Computed values

[r2SCAN] Ba2AgMoO6 (20-1) (space group C2/m, #12), terminated by a half-occupied layer of Ag over BaO2: outer atoms move out from slab middle (Ag) = -0.09 Å
[r2SCAN] ScPt2Si (100) (space group Cmcm, #63), terminated by ScPt2Si over ScPt2Si: work function = 4.28 eV
[r2SCAN] CaCu2F8 (space group I422), (101) surface, ending in F over F: filled surface states above valence top = 0.64 eV, tensile surface stress averaged over directions = 0.1 N/m
[r2SCAN] MnGe (space group P213, #198), interchange of one Ge atom and one Mn atom, charge: 0: energy to exchange two nearby atoms = 1.64 eV
[r2SCAN] TmAl2 (100) (space group Fd-3m, #227), terminated by a half-occupied layer of Al over Tm: work function = 3.72 eV
[r2SCAN] Ba2Mg12Sn7 (space group P-3), (11-20) surface, ending in half a plane of Ba2Sn over Mg, from the bulk band edges: electron affinity = 2.92 eV
[r²SCAN with HSE06 band edges] Ba8Al10O5(BO3)12 (space group P-1, #2), N_O, 2i site at (0.2, 0.85, 0.33), under the growth conditions most favorable for the defect (remark: further charges may be stable): formation energy with Fermi level in mid gap = 2.13 eV
[r2SCAN] T′-type La3Ni2O6 (001), terminated by NiO2 over La and, on the other side, terminated by La over 2 O: mean surface energy = 1.81 J/m², mean tensile surface stress averaged over directions = -0.6 N/m
[r²SCAN+rVV10] Ga2Te5 (space group I4/m), (100) surface, ending in Te over Te and Ga2Te: calculated gap at face = 1.18 eV
[r²SCAN+U] double perovskite Ba2NiMoO6 (100), terminated by a half-occupied layer of Ba over O: outer atoms move out from slab middle (Ba) = -0.24 Å
[r²SCAN with HSE06 band edges] AgBi4F13 (space group I-4), Bi on Ag's site (remark: further charges may be stable): transition level above valence band (+2/+1) = 3.36 eV, transition level below conduction band (+2/+1) = 2.30 eV
[r²SCAN+rVV10 with HSE06 band edges] SbPS4 (space group P-1, #2), Mg_Sb, 2i site at (0.14, 0.98, 0.34), under the growth conditions most favorable for the defect (remark: further charges may be stable): formation energy with Fermi level in mid gap = 0.36 eV
[r2SCAN] NbVO5 (space group Pnma), Nb and V on each other's sites, charge: 0: energy to exchange two nearby atoms = 1.30 eV
[r²SCAN+rVV10] Rb2AgVS4 (space group Fddd), (010) surface, ending in 2 S over Rb2AgV, from the bulk band edges: electron affinity = 3.76 eV
[r2SCAN] SrPdP (0001) (space group P63/mmc, #194), terminated by a half-occupied layer of Sr over PdP: outer atoms move out from slab middle (Sr) = -0.37 Å
[r2SCAN] Sc5In2Te2 (001) (space group Cmce, #64), terminated by 2 Sc over In: moment within spheres of topmost atoms (Sc) = 0.42 μB